| Compound | Case | Functional | Remark | Decadic logarithm of the rate coefficient in s⁻¹ for reaction out of the adsorbed state at 250 °C |
|---|---|---|---|---|
| methylated amorphous SiO2 as a model for SiOCH, with 2.8 Si–CH3 nm⁻² and 1.4 OH nm⁻² | reaction OH* + Si(nBu)(OH)3 → C4H11O3Si* + H2O (Si(nBu)(OH)3 = butyltrihydroxysilane), 1.45 nm² supercell, gas pressure 10 Pa | transition-state theory on rev-vdW-DF2//r2SCAN+rVV10 | this method missed its lab check on sticking probabilities; one patch of a glass that a learned potential made; the slab may have a lower form; with estimated vibrations | -0.7 |